Computed values

When the reaction OH* + aniline → NHPh* + H2O on amorphous MoO3 with an OH density of 4.1 nm⁻², as a model of native Mo oxide (1.46 nm² cell, gas at 10 Pa) is calculated with transition-state theory on HSE06-D3(BJ)//r²SCAN+rVV10 (remark: r2SCAN+rVV10 missed its lab check on sticking probabilities; an electron probably moves on adsorption; an upper limit; one patch of a glass that a learned potential made; the adsorbed molecule is an ion; with estimated vibrations), the log10 of the site-normalised net rate (s⁻¹) at 150 °C, parallel reactions not considered is -8.2, the log10 of the site-normalised net rate (s⁻¹) at 250 °C, parallel reactions not considered is -4.7, the log10 of the site-normalised net rate (s⁻¹) at 350 °C, parallel reactions not considered is -3.9 and the log10 of the site-normalised net rate (s⁻¹) at 450 °C, parallel reactions not considered is -3.4.
We ran r2SCAN on an O atom (neighbours Ga at 1.86 Å (which has 4 O), Ga at 2.10 Å (4 O), In at 2.16 Å (6 O), In at 2.23 Å (6 O); 2.35 Å from the defect) at interstitial H (charge -1; as H on metal; nearest metals Ga at 1.7 Å, Ga at 1.8 Å, Ga at 2.5 Å, In at 2.8 Å and Ga at 3.2 Å) in a-InGaZnO4 (cooling rate 270 K/ps) (remark: such values missed their lab check; a learned potential made the glass; usually not the lowest form at this charge; includes a lasting rearrangement of the glass) and found that its NQCC C_Q for ¹⁷O is 1.70 MHz and its electric field gradient asymmetry parameter is 0.79.
When Ta_Mo point defect in 1L Janus MoSSe (2H), free-standing is calculated with rev-vdW-DF2 (remark: such values missed their lab check), the acceptor level (0/−) above Ev is 0.47 eV, the acceptor level (0/−) below Ec is 1.14 eV and the (0/-1) transition level referenced to vacuum is -5.39 eV.
We ran HSE06 on F on Se's site in free-standing monolayer WSSe (Janus 2H) (remark: not checked against measurements) and found that its E_form (neutral, F2(g) and Se(s) reservoirs) is -0.37 eV.
We ran LAK on interstitial H in a stack of monoclinic HfO2(010) between W(110) electrodes (2.0 Å from the electrode's outer plane at interface 1, 9.4×10¹³ per cm²) (remark: one site in one model; only its sign was checked against measurements) and found that its electron Schottky barrier shift (positive if the effective work function rises) is 0.03 eV.
We ran HSE06 ΔSCF on r²SCAN+rVV10 geometries on a surface Si atom (bonded to 3 Si, and to F of the adsorbate; 0.3 Å below the adsorbate-free surface's top heavy atom; one of 3 alike) beside reacted SF6 (split into F3S (on Si) and 3 × F (on Si)) on bare Si(100), with buckled dimers (p(2×2)) (coverage 0.85 per nm²) (remark: its lab check passed, but had no case like this; other products may be lower) and found that its silicon 2p3/2 ionisation energy referred to the adsorbate-free surface's vacuum level after calibration against a single measured line is 105.51 eV and its binding energy offset of the silicon 2p3/2 photoemission peak from the substrate's own peak is 1.22 eV.
We ran transition-state theory on optB88-vdW//r²SCAN+rVV10 on the reaction [C4H7O]* + Ru(tmm)(CO)3 → [C4H7O]Ru(tmm)(CO)2* + CO (Ru(tmm)(CO)3 = tricarbonyl(trimethylenemethane)ruthenium) at a full inhibitor layer of butanal (bound by butanal → C4H7O* + H*; 3.8 per nm²), less one molecule per cell, on bare C54-TiSi2(001) (1.57 nm² cell, gas at 10 Pa) (remark: not checked against measurements; a spectator ligand has slipped on or left its metal; the slab has a lower form; with estimated vibrations) and found that its log10 of the site-normalised net rate (s⁻¹) at 150 °C, parallel reactions not considered is -12.8, its log10 of the site-normalised net rate (s⁻¹) at 250 °C, parallel reactions not considered is -10.6 and its log10 of the site-normalised net rate (s⁻¹) at 350 °C, parallel reactions not considered is -9.1.
We ran LAK on r²SCAN geometries on an O atom (bonded to 1 Ga and 3 Zn; 3.00 Å from the defect) at interstitial H (charge -1; as H on metal; nearest metals Zn at 1.6 Å, Zn at 1.7 Å, Zn at 2.7 Å, Zn at 3.0 Å and Zn at 3.0 Å) in In-Ga-Zn oxide (amorphous, 1:3:6 metal atomic ratio) (remark: such values missed their lab check; a learned potential made the glass; usually not the lowest form at this charge; the sign means little, as η is near 1) and found that its NQCC C_Q for ¹⁷O is 1.59 MHz.
When benzaldehyde adsorbed on amorphous SiO2 with 2.1 OSiMe3 and 2.1 OH per nm² (coverage 0.69 per nm², reacted: C8H9O (with CH3 from the surface, on Si)) is calculated with rev-vdW-DF2//r²SCAN+rVV10 (remark: not checked against measurements; one small patch, and a learned potential made the glass; the surface is metastable, as it has a lower form; other products may be lower), the reactive adsorption energy relative to the gas-phase molecule (negative = exothermic) is -1.70 eV.
When strontium-doped tetragonal Hf0.5Zr0.5O2 (space group P42/nmc) with Sr on 3.12% of its cation sites and compensating vacancies on 1.56% of its O sites (clamped to the polar phase's (111) plane at +1% biaxial strain, in its own lowest orientation, one quasi-random Zr16Hf15SrO63 cell) is calculated with r2SCAN (remark: not checked against measurements; the tetragonal cell is distorted, and is tetragonal only on average), the smallest of the three pseudocubic lattice parameters is 5.104 Å, the intermediate edge length of the pseudocubic cell is 5.106 Å and the longest pseudocubic lattice parameter is 5.224 Å.
When the H_i defect in cubic yttrium(III) oxide (charge +1, atom: Y with 6 O at 2.22 to 2.36 Å and 1 H at 2.32 Å, 2.3 Å from the defect) is calculated with PBEsol ΔSCF on r²SCAN geometries (remark: such values missed their lab check, which had only other elements), the Y 3d BE shift referenced to the same crystallographic site in the pristine host is 0.29 eV and the Y 3d binding energy minus its site-averaged value in the defect-free lattice is 0.26 eV.
When Au segregant at the coincidence interface between Cu(111) and β-Si3N4(0001) (most stable interstitial site, one solute atom per 0.50 nm², matched at 9:1 surface cells, rotated by 0°, Si3N4 strained by -0.3% and -0.3%) is calculated with r2SCAN (remark: not checked against measurements; an idealized interface, with no sites tried inside the Si3N4), the energy change on moving the solute from a substitutional site in bulk Cu to the segregation site is 1.33 eV.
When HF2⁻-mediated Si–N bond breaking in the Si(NHSiH3)F2-NHSiH3 cluster model of silicon nitride in water (3 further explicit waters, etchant at 1 mol/L, associative path) is calculated with PBE0-D3(BJ)/SMD//B3LYP-D4 (remark: this method missed its lab check; ωB97M-V's Si-N barriers are far below those from measured etch rates), the largest free energy barrier at 25 °C measured from the reactants or any preceding minimum is 34.5 kJ/mol and the log₁₀(k_TST/s⁻¹) per bond (25 °C, [etchant] = 1 M) is 6.7.
We ran rev-vdW-DF2 on decomposition of surface-bound RuH2(PF3)2 to RuH2(PF3)* and PF3* on Ru/Si-terminated CsCl-type RuSi (110) (remark: the barrier may be too low, as DFT didn't follow the whole path) and found that its dTS(Ru-P), breaking bond is 2.94 Å, its magnitude of the imaginary frequency at the transition state in the rigid-slab approximation is 27 cm^-1, its transition-state net Bader charge of the adsorbate is -0.51 e and its zero-point energy contribution to the forward activation barrier is 0.02 eV.
We ran optB88-vdW//rev-vdW-DF2 on the reaction Cu(hfac)2* → Cu(hfac)* + hfac* on Al-terminated θ-CuAl2(001) (hfac: hexafluoroacetylacetonate) (remark: the same calculation in rev-vdW-DF2 missed its lab check; it probably has a faster way to split) and found that its forward activation barrier from the adsorbed reactant is 0.29 eV and its transition-state energy relative to the gas-phase reactant is -6.31 eV.
We ran RPBE on oxygen vacancy near the interface of (0001)-oriented GaN with Al2O3 (2.7 Å into the amorphous Al2O3 from interface 1, the Ga face, (0001), of GaN against Al2O3, total charge 0, reaction: the O vacancy + H2 → 2 H on its cations) (remark: one path at one site in one model; the reactants have a lower arrangement; not checked against measurements) and found that its initial-state energy relative to the isolated neutral site and gas-phase H2 is 1.72 eV.